Calculated properties

InCuAg (I4mm) / PET-MAD-S 1.6 (machine-learned potential) / E_form: 0.03 eV/atom
Zn₃LaAl₂ (P6/mmm) / MS2 (remark: doubtful: it includes the strain energy of another functional's geometry) / E_form: -0.28 eV/atom
IrKS₂ (R3m) / PET-OMat-S (machine-learned potential) / E_form: -0.71 eV/atom
I8BrCl3 (P1) / rVV10 / E_form: -0.52 eV/atom
Al₄Cu₂Ir (Cmmm) / PET-OMAD-S (machine-learned potential) / E_form: -0.47 eV/atom
Zr₃MgN (Pm-3m) / DFT-HSE06 (remark: doubtful: it includes the strain energy of another functional's geometry) / E_form: -0.77 eV/atom
Pb₂CaBrCl₅ (Cm) / DFT (LDA) (remark: doubtful: it includes the strain energy of another functional's geometry) / E_form: -1.70 eV/atom
Ga3NPAs (P3m1) / DFT-HSE06 (remark: doubtful: it includes the strain energy of another functional's geometry) / E_form: -0.21 eV/atom